Relaxed structures from a DFT study of Cu on Al's site at the Al core of the 90° Shockley partial in AlAs (F-43m)

They can include metastable forms and reference structures, such as a clean host or a free molecule. Learned potentials proposed many of the starting structures, and made any amorphous part.

The defect in the dipole's cell (Al287As288Cu, charge +2), relaxed in r2SCAN:
576
Lattice="19.6482 -19.728 0.0167 22.0094 19.728 -0.0284 0 0 16.0645" pbc="T T T"
As 10.993 -10.289 0.023
As 17.983 -10.276 0.007
Al 20.305 -9.453 0.005
As 20.34 -6.99 0.006
As 27.23 -6.976 0.006
Al 22.659 -6.16 0.003
Al 29.543 -6.198 0.026
Al 8.672 -6.102 0.014
As 22.782 -3.695 0
As 29.61 -3.733 0.02
As 8.658 -3.606 0.014
Al 3.881 -2.859 0.004
Al 13.763 0.506 -0.006
As 35.491 2.826 0.005
As 7.656 2.941 -0.004
As 21.146 2.869 -0.009
Al 16.562 3.688 0.002
Al 23.489 3.714 -0.009
As 16.693 6.143 0.009
As 30.647 6.105 0.038
As 23.618 6.174 -0.002
As 9.851 6.302 -0.006
Al 12.164 7.027 -0.004
Al 19.006 6.973 0.003
Al 25.955 6.992 0.004
Al 32.99 6.95 0.003
As 19.056 9.433 0.008
As 12.163 9.457 0.004
As 26.01 9.463 -0.001
Al 14.468 10.236 0.034
Al 21.362 10.276 -0.003
Al 28.342 10.29 0.01
As 21.345 12.742 -0.009
As 28.35 12.773 -0.006
Al 16.738 13.49 -0.002
Al 23.657 13.573 -0.013
Al 30.629 3.624 0.098
As 14.444 12.679 0.078
Al 31.931 -3.012 0.232
As 32.49 -0.606 0.746
As 34.798 -0.615 1.745
As 12.289 -3.671 1.949
As 28.837 -0.467 1.942
Al 24.325 0.431 1.931
Al 39.378 0.431 1.945
As 22.072 19.311 1.935
As 17.01 -16.848 2.002
Al 19.324 -16.018 2.001
As 19.191 -13.562 2.008
As 26.069 -13.493 1.995
Al 14.486 -12.777 2.017
Al 21.499 -12.736 2.006
As 14.48 -10.294 2.013
As 21.458 -10.278 2.009
As 28.333 -10.223 2.013
Al 16.815 -9.458 2.016
Al 30.656 -9.494 2.02
Al 9.828 -9.432 2.033
Al 23.762 -9.446 2.007
As 30.65 -7.066 2.021
As 16.853 -6.983 2.017
As 23.789 -6.988 2.009
As 9.85 -6.937 2.026
Al 19.191 -6.165 2.013
Al 26.094 -6.168 2.01
Al 12.207 -6.144 1.987
As 19.31 -3.699 2.012
As 26.189 -3.708 2.002
As 5.103 -3.65 2.021
Al 35.166 -3.046 2.016
Al 14.674 -2.859 1.995
Al 21.652 -2.864 2.001
Al 28.499 -2.925 2.017
Al 7.441 -2.791 2.033
As 14.986 -0.4 1.951
As 21.958 -0.41 1.977
Al 17.359 0.414 1.974
Al 4.767 0.453 1.999
As 4.255 2.876 1.992
As 17.691 2.859 1.999
As 24.66 2.878 1.988
As 10.876 3.043 2.024
Al 34.207 3.573 2.018
Al 20.017 3.698 1.998
Al 27.037 3.677 2
Al 6.491 3.799 1.983
Al 13.209 3.77 2.031
As 27.126 6.146 2.006
As 34.154 6.068 2.001
As 13.269 6.207 2.018
As 20.15 6.156 2.007
Al 29.477 6.948 2.047
Al 15.584 6.978 2.022
Al 22.467 6.998 2.005
Al 8.699 7.078 1.99
As 15.61 9.423 2.035
As 29.512 9.435 2.019
As 22.523 9.462 2.005
Al 17.909 10.249 2.015
Al 24.845 10.293 2.005
As 17.883 12.706 2.014
As 24.84 12.764 1.996
Al 20.176 13.549 1.998
Al 27.166 13.601 2.001
As 20.073 16.01 1.98
Al 22.365 16.852 1.972
Al 32.945 -6.295 2.127
As 7.235 -0.309 2.061
Al 10.908 0.641 2.08
As 31.764 2.779 2.153
As 32.903 -3.86 2.27
Al 31.075 0.411 2.475
As 3.53 -0.413 3.95
As 38.167 -0.422 3.902
Al 27.676 0.418 3.896
Al 35.774 0.414 3.878
As 20.464 -16.857 4.012
Al 22.755 -16.018 4.02
As 15.691 -13.575 4.02
As 22.637 -13.565 4.019
Al 18.018 -12.746 4.017
Al 24.923 -12.721 4.022
As 10.994 -10.299 4.033
As 17.985 -10.282 4.019
As 24.885 -10.274 4.021
Al 20.306 -9.457 4.018
Al 27.179 -9.457 4.022
Al 13.325 -9.443 4.025
As 13.353 -6.957 4.022
As 20.34 -6.993 4.018
As 27.183 -7.024 4.022
Al 29.502 -6.322 4.027
Al 22.657 -6.162 4.016
Al 8.688 -6.06 4.037
Al 15.7 -6.138 4.027
As 29.493 -3.906 4.009
As 36.308 -3.768 4.044
As 15.795 -3.659 4.038
As 22.772 -3.7 4.01
As 8.713 -3.538 4.042
Al 3.835 -2.871 4.01
Al 11.172 -2.882 3.992
Al 18.17 -2.863 4.022
Al 25.09 -2.87 4.005
As 11.827 -0.496 3.963
As 18.44 -0.407 4.026
As 25.361 -0.413 3.975
Al 1.186 0.423 3.962
Al 20.821 0.421 3.999
As 28.193 2.839 4.031
As 14.308 2.877 4.011
As 21.157 2.869 4.002
As 35.473 2.853 4.003
As 7.541 3.046 4.019
Al 16.612 3.7 4.023
Al 23.498 3.706 3.998
Al 37.82 3.692 3.979
As 16.71 6.153 4.027
As 23.626 6.169 4.007
As 9.839 6.316 3.999
Al 32.99 6.938 4.016
Al 12.154 7.04 4.024
Al 19.017 6.977 4.018
Al 25.961 6.991 4.011
As 19.057 9.432 4.019
As 12.156 9.471 4.022
As 26.017 9.464 4.01
Al 21.36 10.271 4.013
Al 28.35 10.298 4.02
As 21.335 12.733 4.006
As 28.365 12.787 4.007
Al 16.738 13.503 4.03
Al 23.643 13.56 4
As 23.538 16.021 3.983
Al 18.909 16.851 3.978
Al 14.09 0.427 4.069
Al 30.614 3.617 4.149
Al 9.803 3.899 4.058
As 30.641 6.098 4.08
Al 14.472 10.219 4.05
As 14.461 12.653 4.092
Al 8.082 0.668 4.236
Al 31.706 -3.036 4.272
As 31.181 -0.619 4.806
Al 10.35 0.652 5.493
As 28.862 -0.611 5.776
As 34.831 -0.48 5.919
Al 39.349 0.417 5.925
As 16.982 -16.86 6.02
Al 19.302 -16.031 6.025
As 19.178 -13.572 6.029
As 26.057 -13.505 6.046
Al 14.523 -12.742 6.034
Al 21.487 -12.745 6.032
As 14.5 -10.272 6.031
As 21.448 -10.285 6.03
As 28.331 -10.227 6.033
Al 23.751 -9.454 6.031
Al 30.65 -9.479 6.048
Al 9.829 -9.441 6.041
Al 16.831 -9.448 6.028
As 16.866 -6.98 6.026
As 23.774 -6.999 6.029
As 9.846 -6.948 6.039
Al 19.2 -6.161 6.026
Al 26.079 -6.193 6.03
Al 12.194 -6.116 6.044
As 5.022 -3.715 6.018
As 19.321 -3.697 6.023
As 26.15 -3.744 6.023
Al 28.464 -3.031 6.006
Al 21.658 -2.863 6.021
Al 35.146 -2.944 6.034
Al 7.329 -2.837 6.022
As 6.779 -0.425 6.02
As 21.947 -0.408 6.015
Al 4.504 0.415 6.027
Al 24.29 0.442 5.998
As 4.211 2.871 6.022
As 17.72 2.859 6.029
As 24.639 2.886 6.017
As 10.967 2.983 5.975
Al 20.037 3.694 6.019
Al 27.004 3.697 6.016
Al 34.288 3.684 6.048
Al 6.46 3.779 6.046
Al 13.254 3.763 6.021
As 34.204 6.146 6.022
As 13.286 6.204 6.015
As 20.157 6.155 6.024
As 27.115 6.159 6.026
Al 15.593 6.988 6.039
Al 22.472 6.987 6.018
Al 8.692 7.068 6.013
As 22.516 9.448 6.02
As 29.506 9.443 6.034
Al 17.916 10.245 6.029
Al 24.835 10.268 6.018
As 17.892 12.695 6.027
As 24.809 12.731 6.008
Al 20.177 13.555 6.012
Al 27.128 13.553 6.008
As 20.066 16.019 5.991
Al 22.358 16.856 5.988
As 22.069 19.318 5.95
As 30.648 -7.045 6.054
Al 32.954 -6.288 6.111
As 12.256 -3.628 6.067
Al 14.656 -2.815 6.07
Al 17.334 0.416 6.081
Al 29.463 6.965 6.063
As 15.614 9.431 6.057
As 32.923 -3.849 6.196
As 14.952 -0.36 6.205
As 31.947 2.83 6.171
Al 32.609 0.454 6.483
As 10.175 -0.434 7.693
As 25.517 -0.406 7.946
Al 27.913 0.423 7.911
Al 35.994 0.392 7.882
As 20.455 -16.861 8.041
Al 22.746 -16.022 8.049
As 15.693 -13.573 8.044
As 22.641 -13.563 8.043
Al 18.018 -12.744 8.041
As 17.985 -10.28 8.038
As 24.902 -10.249 8.043
Al 13.326 -9.451 8.043
Al 20.305 -9.453 8.039
Al 27.201 -9.42 8.039
As 13.367 -6.972 8.036
As 20.341 -6.989 8.036
As 27.228 -6.971 8.04
Al 8.615 -6.164 8.043
Al 15.713 -6.159 8.04
Al 22.658 -6.156 8.036
As 36.301 -3.79 8.024
As 8.53 -3.703 8.031
As 15.829 -3.695 8.044
As 22.782 -3.69 8.03
Al 3.829 -2.877 8.033
Al 18.189 -2.876 8.041
Al 25.103 -2.854 8.025
Al 10.839 -2.814 7.955
As 38.311 -0.433 7.97
Al 1.15 0.415 8.036
Al 7.906 0.389 8.014
Al 20.83 0.421 8.03
As 35.491 2.823 8.039
As 7.63 2.865 7.988
As 21.155 2.87 8.036
As 28.223 2.86 8.003
As 14.38 3.007 8.036
Al 23.493 3.71 8.03
Al 37.82 3.695 8.017
Al 9.854 3.82 7.97
Al 16.666 3.759 8.039
As 16.742 6.199 8.044
As 23.616 6.167 8.033
As 9.843 6.253 7.994
Al 32.99 6.946 8.033
Al 12.152 7.018 8.017
Al 19.041 7.003 8.035
Al 25.95 6.978 8.037
As 25.994 9.441 8.031
As 12.156 9.45 8.025
As 19.067 9.454 8.04
Al 21.369 10.281 8.028
Al 28.324 10.256 8.042
As 21.334 12.741 8.023
As 28.304 12.723 8.022
Al 16.737 13.49 8.03
Al 23.642 13.561 8.017
As 23.531 16.022 8.002
Al 18.913 16.83 8.007
Al 24.926 -12.7 8.051
As 10.993 -10.294 8.052
Al 29.543 -6.199 8.056
As 29.611 -3.732 8.05
As 3.501 -0.422 8.088
As 18.489 -0.425 8.062
Al 30.627 3.623 8.128
As 30.645 6.103 8.069
Al 14.464 10.235 8.064
As 14.442 12.679 8.109
Al 31.934 -3.012 8.263
Al 13.888 0.62 8.289
As 32.495 -0.606 8.776
Al 11.536 0.672 9.373
As 34.802 -0.617 9.778
As 12.226 -3.563 9.937
As 17.004 -16.852 10.046
As 19.187 -13.564 10.049
As 26.085 -13.55 10.036
Al 21.494 -12.736 10.05
As 21.457 -10.277 10.046
As 28.335 -10.242 10.035
Al 16.817 -9.466 10.048
Al 30.653 -9.499 10.046
Al 23.76 -9.442 10.049
As 16.861 -6.996 10.049
As 23.789 -6.984 10.043
As 9.848 -6.945 10.044
Al 19.196 -6.17 10.047
Al 26.095 -6.166 10.044
Al 12.185 -6.07 10.006
As 5.042 -3.693 10.044
As 19.323 -3.706 10.049
As 26.19 -3.706 10.034
Al 21.66 -2.863 10.037
Al 28.501 -2.925 10.048
Al 14.661 -2.836 10.031
As 28.836 -0.467 9.97
As 21.981 -0.41 10.02
Al 24.338 0.432 9.969
Al 39.372 0.428 10.004
As 4.268 2.866 10.028
As 24.663 2.879 10.029
As 10.957 3.007 9.957
Al 6.539 3.724 9.993
Al 20.026 3.698 10.049
Al 27.039 3.676 10.036
Al 13.219 3.85 9.997
As 27.126 6.143 10.042
As 34.152 6.066 10.034
As 20.155 6.156 10.045
As 13.291 6.273 10.039
Al 15.603 7.01 10.048
Al 22.469 6.993 10.042
Al 8.707 7.053 9.998
As 22.516 9.455 10.039
Al 17.917 10.263 10.049
Al 24.835 10.277 10.038
As 17.885 12.716 10.05
As 24.816 12.743 10.029
Al 20.177 13.552 10.035
Al 27.137 13.567 10.029
As 20.07 16.012 10.02
Al 22.361 16.849 10.016
As 22.062 19.307 10.025
Al 19.316 -16.02 10.052
Al 14.484 -12.781 10.052
As 14.481 -10.299 10.05
Al 9.83 -9.437 10.061
As 30.649 -7.069 10.05
Al 35.167 -3.048 10.05
Al 7.364 -2.85 10.061
Al 4.691 0.427 10.082
Al 17.405 0.408 10.098
As 17.71 2.86 10.056
Al 34.206 3.572 10.051
Al 29.477 6.944 10.081
As 15.619 9.449 10.067
As 29.511 9.429 10.052
Al 32.944 -6.296 10.159
As 7.086 -0.388 10.17
As 15.076 -0.413 10.161
As 31.763 2.779 10.185
As 32.903 -3.861 10.302
Al 31.075 0.411 10.503
As 11.154 -0.31 11.718
As 38.155 -0.424 11.949
Al 27.684 0.418 11.929
Al 35.766 0.413 11.916
Al 24.943 -12.738 12.045
Al 27.188 -9.47 12.048
Al 13.317 -9.427 12.046
As 13.342 -6.933 12.027
Al 22.658 -6.16 12.05
As 29.493 -3.909 12.04
As 22.778 -3.7 12.045
As 8.677 -3.604 12.038
Al 25.095 -2.869 12.04
Al 11.06 -2.775 11.967
As 25.373 -0.414 12.011
Al 1.21 0.425 12.044
Al 13.727 0.475 12.036
As 7.691 2.928 11.999
As 14.222 2.899 12.019
As 35.468 2.853 12.039
Al 16.555 3.685 12.041
Al 23.501 3.707 12.04
Al 37.815 3.691 12.018
Al 9.911 3.876 11.998
As 23.624 6.168 12.047
As 9.86 6.299 11.999
Al 32.99 6.941 12.05
Al 19.005 6.97 12.049
Al 25.959 6.988 12.047
Al 12.16 7.061 12.045
As 26.011 9.459 12.044
Al 21.359 10.27 12.048
As 21.337 12.733 12.042
As 28.35 12.771 12.035
Al 23.646 13.56 12.037
As 23.547 16.023 12.025
Al 18.909 16.851 12.018
As 20.488 -16.855 12.054
Al 22.785 -16.022 12.052
As 15.688 -13.577 12.055
As 22.65 -13.569 12.054
Al 18.014 -12.748 12.054
As 10.992 -10.296 12.067
As 17.985 -10.285 12.054
As 24.894 -10.287 12.05
Al 20.305 -9.459 12.052
As 20.344 -6.997 12.051
As 27.186 -7.034 12.051
Al 29.504 -6.326 12.059
Al 15.702 -6.153 12.053
Al 8.675 -6.099 12.053
As 36.307 -3.766 12.081
As 15.8 -3.687 12.05
Al 3.849 -2.878 12.057
Al 18.174 -2.875 12.052
As 3.569 -0.418 12.078
As 18.512 -0.425 12.098
Al 20.867 0.419 12.055
Al 8.413 0.569 12.061
As 28.197 2.839 12.066
As 21.16 2.87 12.053
As 16.695 6.144 12.056
As 30.642 6.1 12.115
As 19.054 9.429 12.052
As 12.157 9.489 12.054
Al 14.475 10.227 12.083
Al 28.343 10.287 12.052
As 14.462 12.659 12.127
Al 16.74 13.506 12.067
Al 30.615 3.619 12.183
Al 31.706 -3.037 12.303
As 31.181 -0.62 12.835
As 28.865 -0.614 13.81
Cu 10.632 0.715 13.773
Al 12.187 -6.09 14.044
As 12.227 -3.593 14.02
Al 28.465 -3.033 14.038
As 34.821 -0.481 13.953
As 7.212 -0.365 14.033
Al 4.758 0.446 14.043
Al 24.313 0.441 14.038
Al 39.346 0.421 13.965
As 4.302 2.877 14.036
As 10.894 3.019 14.016
Al 6.571 3.742 14.018
Al 13.159 3.793 14.022
As 13.278 6.227 14.048
Al 8.727 7.053 14.026
As 24.835 12.753 14.044
Al 20.18 13.556 14.047
Al 27.161 13.584 14.044
As 20.075 16.02 14.028
Al 22.369 16.857 14.029
As 22.066 19.316 14
As 16.99 -16.856 14.053
Al 19.312 -16.028 14.056
As 19.181 -13.57 14.062
As 26.1 -13.537 14.052
Al 14.519 -12.737 14.062
Al 21.491 -12.744 14.059
As 14.495 -10.267 14.051
As 21.45 -10.285 14.061
As 28.343 -10.24 14.06
Al 16.829 -9.452 14.06
Al 23.755 -9.455 14.054
Al 30.655 -9.478 14.084
Al 9.831 -9.435 14.077
As 16.867 -6.988 14.055
As 23.776 -7.001 14.058
As 30.648 -7.044 14.09
As 9.849 -6.94 14.066
Al 32.954 -6.287 14.146
Al 19.201 -6.17 14.058
Al 26.082 -6.199 14.06
As 5.094 -3.67 14.059
As 19.326 -3.709 14.053
As 26.153 -3.749 14.056
Al 14.628 -2.858 14.053
Al 21.663 -2.868 14.054
Al 35.142 -2.943 14.069
Al 7.436 -2.841 14.052
As 14.847 -0.392 14.058
As 21.981 -0.417 14.061
Al 17.288 0.416 14.057
As 17.662 2.855 14.055
As 24.647 2.887 14.053
Al 20.002 3.691 14.052
Al 27.01 3.7 14.051
Al 34.284 3.686 14.081
As 34.201 6.148 14.056
As 20.142 6.151 14.057
As 27.118 6.163 14.061
Al 15.585 6.989 14.066
Al 22.464 6.99 14.053
Al 29.466 6.97 14.099
As 15.615 9.432 14.09
As 22.52 9.454 14.054
As 29.508 9.45 14.068
Al 17.916 10.244 14.062
Al 24.842 10.283 14.053
As 17.896 12.694 14.062
As 32.92 -3.849 14.23
As 31.945 2.831 14.205
Al 32.603 0.454 14.517
As 11.035 -0.312 15.931
Al 27.918 0.422 15.947
Al 35.985 0.394 15.912
Al 24.94 -12.701 16.046
As 13.363 -6.97 16.04
As 15.817 -3.692 16.049
As 18.465 -0.428 16.037
As 25.526 -0.41 15.987
As 38.296 -0.435 15.997
Al 1.22 0.425 16.033
Al 20.818 0.42 16.04
Al 8.251 0.56 16.04
As 28.227 2.859 16.036
Al 37.82 3.7 16.044
Al 9.873 3.886 16.005
As 23.57 16.039 16.036
Al 18.911 16.83 16.038
As 20.489 -16.855 16.056
Al 22.785 -16.02 16.055
As 15.691 -13.567 16.072
As 22.656 -13.562 16.062
Al 18.017 -12.74 16.071
As 24.908 -10.251 16.059
Al 13.327 -9.449 16.063
Al 27.208 -9.426 16.064
Al 15.711 -6.16 16.061
As 36.3 -3.791 16.056
Al 18.181 -2.882 16.056
Al 25.104 -2.857 16.057
Al 11.031 -2.809 16.055
As 3.622 -0.396 16.053
As 14.216 2.917 16.05
